With ωB97M-V//ωB97X-D3(BJ), we obtain for gaseous Hf(OMe)3(OSiMe3) (name: trimethoxo(trimethylsiloxo)hafnium) (remark: the ion is at best metastable) a contribution of hafnium 5d atomic orbitals to the molecular orbital holding the excess electron in the relaxed anion of 46 %, a contribution of hafnium 6s atomic orbitals to the molecular orbital holding the excess electron in the relaxed anion of 34 %, a contribution of oxygen 2p atomic orbitals to the molecular orbital holding the excess electron in the relaxed anion of 5 %, a proportion of the additional electron's orbital in the relaxed negative ion not described by the free atoms' occupied shells of 10 % and a r.m.s. radius of the attached electron's orbital in the geometry-optimised anion of 2.0 Å.